Q: What does HSE06 hybrid DFT give for La2AsBi (C2/m, No. 12)?
A: The calculated VBM–CBM gap is 0.00 eV.

Q: What does r2SCAN meta-GGA give for Sn substituting for Ga (4-fold site) in Sr2Au4AgGa3 (C222) (1 in 9)?
A: The a-axis length is 6.433 Å, the b-axis length is 6.418 Å, the length of lattice vector c is 10.71 Å, the ⟨d⟩ from the doped site to its 4 NNs is 2.882 Å and the change in cell volume per atom is 0.982 %.

Task: estimate the OFR2 result for a neutral vacant indium site in InPtZr6 (Pm-3, No. 200) (supercell size: 32 atoms).
Answer: DOS near EF (about ±0.4 eV) 1.123 states/eV per atom

Q: What does HSE06 hybrid DFT give for Re substituting for Cu (site 1 of 2) in kesterite Cu2ZnSnSe4 (I-4) (1 in 10) (remark: doubtful: it includes the strain energy of another functional's geometry)?
A: The substitution energy E_sub is 4.38 eV.